[r2SCAN meta-GGA] Y6CoSn2 (space group P31m), neutral Sn vacancy, 27-atom cell, from the pure elements: formation enthalpy = 3.19 eV
[DFT (PBEsol)] A15 GeNb3: a-axis lattice constant = 5.105 Å [experimental value: a = 5.174 Å (A15, neutron-irradiated to 3.4e19 n/cm2, order parameter 0.46)]
[RS-DDH] lithium scandium hafnium oxide (LiScHf2O6) (space group R3), cobalt substituting for lithium (Co_Li), 1 in 4: calculated E_LUMO − E_HOMO = 3.265 eV, net spin magnetization integrated over the cell = 2 Bohr magnetons, largest local spin magnetic moment μ_spin = 1.981 Bohr magnetons
[r²SCAN+SOC] B11 AuTi, bismuth substituting for titanium (Bi_Ti), 1 in 16 (remark: doubtful: it includes the strain energy of another functional's geometry): ΔE_sub = 2.18 eV
[SCAN+rVV10] Mg2Pt4AlSi3 (space group P-4m2), neutral Pt-on-Si antisite (8-fold site), 40-atom cell, from the pure elements (remark: doubtful: it includes the strain energy of another functional's geometry): formation enthalpy = -1.12 eV
[HSE06 hybrid DFT] ordered Sc0.5In0.25Al0.25N (space group P4mm): calculated largest gap near EF = 1.254 eV, calculated E_LUMO − E_HOMO = 1.254 eV
[r2SCAN meta-GGA] Ag3In4Sn intermetallic (space group P3m1), antimony substituting for tin (Sb_Sn), 1 in 4 (remark: doubtful: the cells may differ in a second way, such as a distortion that only some of them made, so their differences needn't come from the stated change): ΔE_sub = 0.01 eV
[r2SCAN meta-GGA] PdAl5 (space group I4/mcm), Ga substituting for Al (9-fold site), 1 in 40: ΔE_sub = 0.04 eV
[AM05] cadmium mercury zinc sulfide (CdHgZnS3) (space group Pmm2), indium substituting for zinc (In_Zn) (site 2 of 2), 1 in 4: calculated largest gap near EF = 0.643 eV, calculated E_LUMO − E_HOMO = 0.000 eV
[r2SCAN meta-GGA] In4O9PZn4 (space group Cm), far pair: minimum P–P separation = 5.348 Å
[optB86b-vdW] ThCr2Si2-type Co2Si2Sr (space group I4/mmm), neutral silicon-on-cobalt antisite (Si_Co), 25-atom cell: density of states within about 0.4 eV of the Fermi energy = 0.585 states/eV per atom
[OFR2] Ag7SeTe3 (space group Cm), neutral silver monovacancy (V_Ag) (site 5 of 5), 33-atom cell, from the pure elements (remark: doubtful: it includes the strain energy of another functional's geometry): formation enthalpy = 0.27 eV
[PET-OMat-S (machine-learned potential)] tantalum tungsten carbide (TaWC) (space group P-3m1): K0 = 266 GPa
[DFT-LDA] titanium aluminum carbide (Ti3AlC) (space group Pm-3m), lead substituting for aluminum (Pb_Al), 1 in 8 (remark: doubtful: it includes the strain energy of another functional's geometry): ΔE_sub = 0.40 eV
[DFT (PBEsol)] GeNi3Pt2Si3 (space group Amm2): density of states within about 0.4 eV of the Fermi energy = 0.372 states/eV per atom
[r2SCAN meta-GGA] MnZn11Ga (space group Cm) (remark: doubtful: the cell and its end members may not have kept one structure): mixing enthalpy with respect to Im-3 MnGa12 and Im-3 MnZn12 = -11.57 meV per atom
[r2SCAN meta-GGA] Hf2Ni2Ga intermetallic (space group P4/mbm), (1 0 1) face, 11.8 Å film: density of states within about 0.2 eV of the Fermi energy = 0.670 states/eV per atom
[DFT-LDA] ordered In0.25Ga0.5Al0.25As (space group Pmm2), neutral gallium monovacancy (V_Ga) (site 3 of 3), 32-atom cell, from the pure elements (remark: doubtful: it includes the strain energy of another functional's geometry): formation enthalpy = 3.51 eV
[r2SCAN meta-GGA] iron gallium silicide (Fe3GaSi2) (space group P6/mmm), cobalt substituting for iron (Co_Fe), 11.1% Co: density of states within about 0.4 eV of the Fermi energy = 0.482 states/eV per atom, degree of spin polarisation around EF = -42.80 %, net spin magnetization integrated over the cell = 12.51 Bohr magnetons, largest local spin magnetic moment μ_spin = 1.863 Bohr magnetons
[DFT (PBEsol)] Ga-III (space group I4/mmm): density of states within about 0.2 eV of the Fermi energy = 0.351 states/eV per atom, Fermi velocity averaged over the Fermi surface = 17.43 10⁵ m/s
[HSEsol] ReSeTe (space group P-1), 2D slab, 2 layers: electron affinity = 3.79 eV
[MACE-MPA-0 (machine-learned potential)] ordered In0.6Ga0.4Sb (space group I-4m2): K0 = 44 GPa
[MACE-MPA-0 (machine-learned potential)] BaSr2Ag3O6 (space group C2/m): Voigt–Reuss–Hill shear modulus = 40.28 GPa, isotropic Young's modulus in the Voigt–Reuss–Hill (VRH) scheme = 103.2 GPa, maximum phonon frequency at Γ (simulation cell) = 463.7 1/cm, mixing enthalpy with respect to P4/mmm SrAgO2 and P4/mmm BaAgO2 = 7.175 meV per atom, polycrystalline Poisson's ratio ν (Hill average) = 0.281, polycrystalline longitudinal sound velocity = 4.586 km s⁻¹
[DFT (PBEsol)] B-V2O5 (space group C2/c), Se substituting for V, 1 in 8 (remark: doubtful): calculated largest gap near EF = 0.502 eV [experimental value: undoped V2O5 (Pmmn): band gap = 2.2 eV]